First-principles data

orthorhombic perovskite potassium niobate, +2% biaxial strain in the (100) plane by revPBE => calculated smallest direct gap 3.200 eV
GaAl2P3 (P3m1) by DFT-PBEsol => calculated smallest direct gap 2.023 eV